Computed values

With vdW-DF-C09, we obtain for La2Sr2O5 (Cmce, No. 64) (remark: doubtful: it includes the strain energy of another functional's geometry) a formation energy of -3.4 eV/atom.
With DFT-LDA, we obtain for Ti3Br5Cl (Cm) (remark: doubtful: it includes the strain energy of another functional's geometry) a formation energy of -1.7 eV/atom.
Calculations on Cd4SiGe3P4As4 (P1, No. 1) with DFT (PBEsol) yield a formation energy of -0.1 eV/atom.
With LAK, we obtain for PdRb2Br3I (Amm2, No. 38) a formation energy of -1.5 eV/atom.
Calculations on Zn8PdCa3 (C2/m, No. 12) with r2SCAN+D3(BJ)-ATM yield a formation energy of -0.4 eV/atom.
Calculations on Li5RuO4 (C2/m) with HSE06 hybrid DFT yield a formation energy of -1.8 eV/atom.
Calculations on CaSr2Ba3O6 (C2, No. 5) with MACE-MPA-0 (machine-learned potential) yield a formation energy of -2.7 eV/atom.
With optPBE-vdW, we obtain for Hf2Ti2Se5Te3 (Pm) (remark: doubtful: it includes the strain energy of another functional's geometry) a formation energy of -1.1 eV/atom.
Calculations on La3Ag4Sn2Ge2 (C2/m) with HSE06 hybrid DFT (remark: doubtful: it includes the strain energy of another functional's geometry) yield a formation energy of -0.7 eV/atom.
Calculations on Y5MoWS12 (C2) with DFT-LDA (remark: doubtful: it includes the strain energy of another functional's geometry) yield a formation energy of -1.8 eV/atom.
With MS1, we obtain for Sr6Si2SO (C2/m, No. 12) a formation energy of -1.2 eV/atom.
With rVV10, we obtain for an ultrathin sheet of Pt2HfS2Se4 (C2/m, No. 12) (1 layer thick) a formation energy of -0.6 eV/atom.
With HSE06 hybrid DFT, we obtain for Sn3Pd12W (P4/mmm, No. 123) a formation energy of -0.5 eV/atom.
With DFT (PBEsol), we obtain for Ga4ZnAs4S (R3m, No. 160) a formation energy of -0.4 eV/atom.
Calculations on Be2Si2PSbAs2 (P1, No. 1) with MACE-MPA-0 (machine-learned potential) yield a formation energy of -0.1 eV/atom.
With r2SCAN meta-GGA, we obtain for SnHgNa2Se4 (I-4, No. 82) a formation energy of -0.8 eV/atom.